First-principles data

GGA-PBE run on Cd1 O6 Sn2 Zn1 (R3), uniaxial strain ε = +2.4% along [0001] finished: lattice constant a = 5.448 Å, lattice constant c = 15.04 Å, density = 6.590 g/cm³, mean distance to the nearest neighbour = 2.084 Å, shortest distance from Zn to its first shell of neighbours = 2.067 Å, longest distance from Zn to its first shell of neighbours = 2.067 Å
GGA-PBEsol run on M'-type yttrium tantalate, -2.25% isotropic strain within the (001) plane finished: mean electron effective mass = 1.79 m_e